DFT results

amorphous InGaZnO_x (In/Ga/Zn molar ratio 2/3/1), O atom (neighbours Ga at 1.91 Å (which has 3 O), Zn at 1.95 Å (4 O), In at 2.37 Å (5 O), In at 2.38 Å (5 O); 2.19 Å from the defect) at an O vacancy (charge +1; the missing O was bonded to 2 In and 2 Ga; nearest metals Ga at 1.8 Å, Ga at 2.1 Å, In at 2.2 Å, In at 2.5 Å and Zn at 3.3 Å) by LAK on r2SCAN geometries (remark: not checked against measurements; a learned potential made the glass; this form is never the stable one in HSE06) => isotropic ¹⁷O hyperfine coupling -99.0 MHz, principal ¹⁷O hyperfine value (smallest in size) -85.0 MHz, principal ¹⁷O hyperfine value (middle in size) -86.0 MHz, principal ¹⁷O hyperfine value (largest in size) -126 MHz